Computed values

hydroxylated α-Al₂O₃(0001) (15.3 bridging OH/nm²), surface O atom (bonded to H and Al, and to Al of the adsorbate; accepting an H bond from O, donating an H bond to O; 0.4 Å above the adsorbate-free surface's top heavy atom) beside intact adsorbed AlMe, coverage 0.73 per nm²
functional: r²SCAN on r²SCAN+rVV10 geometries
remark: at best metastable, as a reacted form is lower; a bond of the surface opens
ground-state Bader charge of O: -1.53 e
final-state Bader charge of O, including the core-hole charge: -0.96 e

InGaZnO4 (P2/m), Pt on Ga's site, Ga and Zn ordered in rows, charge -1, atom: O with 1 Ga at 1.81 Å, 2 Zn at 1.98 to 2.23 Å and 1 Pt at 2.03 Å, 2.0 Å from the defect
functional: r²SCAN
ground-state Bader charge of O: -1.18 e
change in O Bader charge relative to the perfect crystal: 0.12 e

OH-terminated amorphous HfO₂ (6.7 OH nm⁻²), surface O atom (bonded to H and Hf, and to Zr of the adsorbate; level with the adsorbate-free surface's top heavy atom; one of 2 alike) beside reacted Zr(NMe2)4 (turned into C8H25N4Zr (with H from the slab, on Hf and O)), coverage 0.84 per nm²
functional: r²SCAN on r²SCAN+rVV10 geometries
remark: one small patch, and a learned potential made the glass; other products may be lower
ground-state Bader charge of O: -1.34 e
final-state Bader charge of O, including the core-hole charge: -0.82 e
spread of the O 1s initial-state shifts across like atoms (highest minus lowest): 0.11 eV

α-quartz SiO2 (P3221), Al on Si's site next to interstitial H, charge 0, atom: O with 1 Si at 1.59 Å and 1 Al at 1.69 Å, 1.7 Å from the defect
functional: r²SCAN
ground-state Bader charge of O: -1.62 e
change in O Bader charge relative to the perfect crystal: 0.00 e

MgO, B_Mg center, charge +1, atom: O with 5 Mg at 2.00 to 2.06 Å, 2.9 Å from the defect
functional: r²SCAN
ground-state Bader charge of O: -1.64 e
change in O Bader charge relative to the perfect crystal: 0.03 e

pristine Cu(111), O atom (bonded to C; one of 4 alike) of intact adsorbed W(CO)6, coverage 1.14 per nm²
functional: r²SCAN on r²SCAN+rVV10 geometries
remark: at best metastable, as a reacted form is lower; a charge-transfer final state, so the main line may lie higher
final-state Bader charge of O, including the core-hole charge: -0.72 e
core-hole-induced increase in the adsorbate's Bader electron count (overestimates CT): 0.87

HfZrO4 (Pc), vacancy of O, polar orthorhombic phase, Hf and Zr in alternate (001) planes, charge 0, on the O site with 2 Hf at 2.12 to 2.24 Å and 2 Zr at 2.15 to 2.26 Å, atom: O with 2 Hf at 2.10 to 2.17 Å and 2 Zr at 2.17 to 2.33 Å, 2.4 Å from the defect
functional: r²SCAN
remark: the vacancy's electrons may be shared out unevenly
ground-state Bader charge of O: -1.36 e
change in O Bader charge relative to the perfect crystal: -0.02 e

rutile TiO₂ (P4₂/mnm, no. 136), V_O center, charge +2
functional: r²SCAN
q_Bader(O) averaged over 3 atoms 4.0 Å from the defect center: -1.12 e

(0001) surface of 4H-SiC with every top-layer Si atom terminated by a single OH, surface O atom (bonded to H, and to O of the adsorbate; accepting an H bond from O, donating an H bond to O; 0.9 Å above the adsorbate-free surface's top heavy atom) beside reacted atomic O (turned into HO2 (with OH from the slab, on Si)), coverage 1.02 per nm²
functional: r²SCAN on r²SCAN+rVV10 geometries
remark: an idealized termination; other products may be lower; less sure, as electrons probably drifted into a level that the hole pulls down
final-state Bader charge of O, including the core-hole charge: -0.62 e

hydroxylated monoclinic ZrO₂(-111) surface (4.5 bridging OH/nm²), O atom (in C6H18N3O3Zr; bonded to 2 O) of the adsorbed product of the step O-Zr(NMe2)3* + O3 → O-Zr(NMe2)2(NMeCH2-OOOH)* (earlier: Zr(NMe2)4 binds at O-H and loses NMe2 as HNMe2), coverage 0.75 per nm²
functional: r²SCAN on r²SCAN+rVV10 geometries
remark: the product may have lower forms
ground-state Bader charge of O: -0.06 e

p(2×1)-O/Mo(110) (0.5 ML, threefold hollow), O atom (bonded to N, and to Mo of the surface) of intact adsorbed NO, coverage 0.89 per nm²
functional: r²SCAN on r²SCAN+rVV10 geometries
remark: a bond of the surface opens
ground-state Bader charge of O: -0.60 e
final-state Bader charge of O, including the core-hole charge: -0.44 e
core-hole-induced increase in the adsorbate's Bader electron count (overestimates CT): 0.78

monoclinic Ga₂O₃, Au_Ga center, charge +2, on the Ga site with 6 O at 1.94 to 2.07 Å
functional: r²SCAN
q_Bader(O) averaged over 6 atoms 2.0 Å from the defect center: -1.07 e
q_Bader(Ga) averaged over 2 atoms 3.1 Å from the defect center: 2.00 e
q_Bader(Ga) averaged over 2 atoms 3.2 Å from the defect center: 1.99 e
net atomic charge from Bader analysis for one O atom 3.4 Å from the center of the defect: -1.29 e
q_Bader(Ga) averaged over 4 atoms 3.4 Å from the defect center: 1.92 e

alpha-quartz GeO2 (P3121), vacancy of Ge, charge -2
functional: r²SCAN
net atomic charge from Bader analysis for one O atom 1.3 Å from the center of the defect: -0.58 e
net atomic charge from Bader analysis for one O atom 2.2 Å from the center of the defect: -1.23 e
net atomic charge from Bader analysis for one O atom 2.3 Å from the center of the defect: -0.62 e
net atomic charge from Bader analysis for one O atom 2.8 Å from the center of the defect: -1.26 e
net atomic charge from Bader analysis for one Ge atom 2.9 Å from the center of the defect: 2.48 e
net atomic charge from Bader analysis for one O atom 3.0 Å from the center of the defect: -1.23 e

bare CoSi2(111), ending in a Si-Co-Si trilayer, O atom (in CO; bonded to C) of reacted COS (split into CO (on Co) and S (on Co and Si)), coverage 0.91 per nm²
functional: r²SCAN on r²SCAN+rVV10 geometries
remark: other products may be lower
ground-state Bader charge of O: -1.13 e
final-state Bader charge of O, including the core-hole charge: -0.71 e
core-hole-induced increase in the adsorbate's Bader electron count (overestimates CT): 0.94

wurtzite ZnO (P63mc), Ga on Zn's site next to a vacancy of Zn, charge -1, atom: O with 3 Zn at 1.88 to 1.89 Å, 2.1 Å from the defect
functional: r²SCAN
ground-state Bader charge of O: -1.24 e
change in O Bader charge relative to the perfect crystal: 0.03 e

bixbyite In₂O₃ (Ia-3, no. 206), Oᵢ center, charge +2
functional: r²SCAN
net atomic charge from Bader analysis for one O atom 2.7 Å from the center of the defect: -1.26 e
net atomic charge from Bader analysis for one O atom 2.8 Å from the center of the defect: -1.27 e
q_Bader(In) averaged over 2 atoms 2.8 Å from the defect center: 1.94 e
net atomic charge from Bader analysis for one In atom 2.9 Å from the center of the defect: 1.93 e
net atomic charge from Bader analysis for one In atom 3.1 Å from the center of the defect: 1.93 e
net atomic charge from Bader analysis for one O atom 3.1 Å from the center of the defect: -1.27 e

OH/H-terminated Si(100)-(2×1) (one of each per dimer, all OH on the same side of the dimer row), surface O atom (bonded to H and Si, and to Mo of the adsorbate; donating an H bond to O; level with the adsorbate-free surface's top heavy atom) beside intact adsorbed MoO2Cl2, coverage 0.85 per nm²
functional: r²SCAN on r²SCAN+rVV10 geometries
remark: at best metastable, as a reacted form is lower
ground-state Bader charge of O: -1.43 e
final-state Bader charge of O, including the core-hole charge: -0.97 e

Al (Fm-3m, no. 225), interstitial O atom at an intrinsic stacking fault (ISF) on (111)
functional: r²SCAN (VASP)
QTAIM charge of O at the energetically most favorable site in the fault: -1.9 e
minimum O–Al separation for the most stable site within the fault: 1.868 Å
Bader charge of O far from the fault: -1.9 e
minimum O–Al distance far from the fault plane: 1.865 Å
V_rel (far from the fault): 9.4 Å³

OH/H-terminated Ge(100)-(2×1) (one of each per dimer, all OH on the same side of the dimer row), surface O atom (bonded to Ge, and to Si of the adsorbate; level with the adsorbate-free surface's top heavy atom) beside the adsorbed product of the step O-H* + SiH3(NiPr2) → O-SiH3* + HNiPr2, coverage 0.78 per nm²
functional: r²SCAN on r²SCAN+rVV10 geometries
remark: the product may have lower forms
ground-state Bader charge of O: -1.45 e
final-state Bader charge of O, including the core-hole charge: -0.86 e

single O atom inserted into amorphous Ta₅₀Si₂₀N₃₀, in one cell, at the most stable site, with nearby atoms Ta 2.04, Ta 2.12, Ta 2.13, Ta 2.16 Å away
functional: r²SCAN
remark: a learned potential made the glass
Bader charge on O: -1.32 e
approximate partial atomic volume of oxygen: 7.0 Å³
maximum atomic displacement in the host (occurring for Ta): 0.20 Å

Ru(0001)-(1×1)-H with H in all fcc hollows, O atom (in OH; bonded to H, and to 3 Ru of the surface) of reacted atomic O (turned into OH (with H from the slab, on Ru)), coverage 0.99 per nm²
functional: r²SCAN on r²SCAN+rVV10 geometries
remark: other products may be lower
ground-state Bader charge of O: -1.16 e
final-state Bader charge of O, including the core-hole charge: -0.82 e
core-hole-induced increase in the adsorbate's Bader electron count (overestimates CT): 0.53

clean (010) face of orthorhombic NiSi (Pnma, shortest axis b), O atom (bonded to C, and to Si of the surface) of intact adsorbed HCOOH, coverage 0.89 per nm²
functional: r²SCAN on r²SCAN+rVV10 geometries
remark: the thin slab distorts; the surface is metastable, as it has a lower form
ground-state Bader charge of O: -1.40 e
final-state Bader charge of O, including the core-hole charge: -0.84 e
core-hole-induced increase in the adsorbate's Bader electron count (overestimates CT): 0.43

pristine TiN(100), O atom (bonded to O, and to Ti of the surface; one of 2 alike) of intact adsorbed O3, coverage 0.86 per nm²
functional: r²SCAN on r²SCAN+rVV10 geometries
remark: at best metastable, as a reacted form is lower
ground-state Bader charge of O: -0.59 e
final-state Bader charge of O, including the core-hole charge: -0.41 e
core-hole-induced increase in the adsorbate's Bader electron count (overestimates CT): 0.75